{"formula": "tetragonal CdSiBi2", "sg": "I-42d, tetragonal", "case": "under uniaxial strain of +2% in the [100] direction, other dimensions fixed", "xc": "DFT-r2SCAN", "remark": "without LO-TO splitting", "highest phonon wavenumber at q = 0 (without LO–TO splitting) [1/cm]": 290}
{"formula": "monoclinic Mg2NbO3", "sg": "C2/m, monoclinic", "xc": "DFT-r2SCAN", "v_t (polycrystal) [km/s]": 4.976, "θ_D from elastic constants [K]": 769.3}
{"formula": "antifluorite Mg2Si", "case": "ε_biax = +2% in the (111) plane, all other strains zero", "xc": "DFT-r2SCAN", "E(ε) − E(0) [meV per atom]": 7.607, "average of the two in-plane principal stresses (tension taken as positive) [GPa]": 2.756}
{"formula": "rhombohedral ordered Cd0.25Zn0.75Se", "sg": "R3m, rhombohedral", "case": "ε_biax = +2.4% in the (11-20) plane, all other strains zero", "xc": "PET-OMAD-S (machine-learned potential)", "E(ε) − E(0) [meV per atom]": 11.11, "average of the two in-plane principal stresses (tension taken as positive) [GPa]": 2.989}
{"formula": "Ca2CdZnSe2S2", "sg": "C2", "xc": "DFT-r2SCAN", "total (electronic + ionic) dielectric constant": 8.0}
{"formula": "tetragonal ordered Hf0.5Ti0.5O2", "sg": "I4_1md, tetragonal", "xc": "DFT-HSE06", "theoretical E_g (direct) [eV]": 4.230}
{"formula": "monoclinic Al4N3P", "sg": "Cm, monoclinic", "xc": "PET-OMat-S (machine-learned potential)", "remark": "without LO-TO splitting", "highest phonon wavenumber at q = 0 (without LO–TO splitting) [1/cm]": 629}
{"formula": "Li2InAlS2Se2", "sg": "P1", "xc": "HISS", "incompressibility [GPa]": 43}
{"formula": "CsPdO6Br", "sg": "P312", "xc": "DFT-r2SCAN", "cell volume per atom [Å3/atom]": 16.5}
{"formula": "orthorhombic Mg2PdO4", "sg": "Cmmm, orthorhombic", "xc": "DFT-PBEsol", "cell volume per atom [Å3/atom]": 10.9}
{"formula": "cubic RhSbSe", "sg": "P2_13, cubic", "case": "pressure: 10 GPa", "xc": "HSE12s", "cell volume per atom [Å3/atom]": 18.4}
{"formula": "rhombohedral KRhSe2", "sg": "R3m, rhombohedral", "case": "ε_biax = +3% in the (0001) plane, all other strains zero", "xc": "DFT-PBEsol", "E(ε) − E(0) [meV per atom]": 18.89, "average of the two in-plane principal stresses (tension taken as positive) [GPa]": 4.215}